diamond cubic Si (No. 227), V(Si)–V(Si) center, charge +1, spin 1/2, about C2h symmetry, nucleus: Si with 4 Si at 2.35 to 2.38 Å, 3.81 Å from the atom with the most spin, mean of 4 alike / HSE06 (remark: the ground state is unsure; not the lowest state that a search found; the isotropic part lacks core polarization) / smallest-magnitude principal value of the ²⁹Si hyperfine tensor: -13.6 MHz / middle principal silicon-29 HFC value by magnitude: -14.3 MHz / largest-magnitude principal value of the ²⁹Si hyperfine tensor: -18.7 MHz